SevenNet-l3i5 (machine-learned potential) gives monoclinic Ba<sub>2</sub>MgIn<sub>3</sub> [#8] (-1.5% isotropic strain within the (001) plane) (remark: without LO-TO splitting) a highest phonon wavenumber at q = 0 (without LO–TO splitting) of 189 1/cm.

PBEsol gives tetragonal SrYCd<sub>4</sub> [#119] (fixed SrYGa<sub>4</sub> cell) (remark: without LO-TO splitting) a highest phonon wavenumber at q = 0 (without LO–TO splitting) of 284 1/cm.

GFN1-xTB (tight binding) predicts that trigonal Ga<sub>3</sub>Al<sub>2</sub>BAs<sub>6</sub> [#156] (-0.8% isotropic strain within the (0001) plane) (remark: without LO-TO splitting) has a highest phonon wavenumber at q = 0 (without LO–TO splitting) of 587 1/cm.

PBEsol predicts that rhombohedral Ga<sub>2</sub>Al<sub>2</sub>PAs<sub>3</sub> [#160] (fixed In<sub>2</sub>Al<sub>2</sub>PAs<sub>3</sub> cell) (remark: without LO-TO splitting) has a highest phonon wavenumber at q = 0 (without LO–TO splitting) of 332 1/cm.

r2SCAN predicts that tetragonal ZnSiN<sub>2</sub> [#122] (+1% isotropic strain within the (110) plane) (remark: without LO-TO splitting) has a highest phonon wavenumber at q = 0 (without LO–TO splitting) of 878 1/cm.

PET-MAD-S 1.6 (machine-learned potential) gives rhombohedral SrBaF<sub>4</sub> [#166] (remark: without LO-TO splitting) a highest phonon wavenumber at q = 0 (without LO–TO splitting) of 305 1/cm.

HSE06 predicts that tetragonal Nb<sub>2</sub>Pt [#140] (remark: without LO-TO splitting) has a highest phonon wavenumber at q = 0 (without LO–TO splitting) of 275 1/cm.

r2SCAN predicts that orthorhombic InGaAlAs<sub>3</sub> [#20] (remark: without LO-TO splitting) has a highest phonon wavenumber at q = 0 (without LO–TO splitting) of 362 1/cm.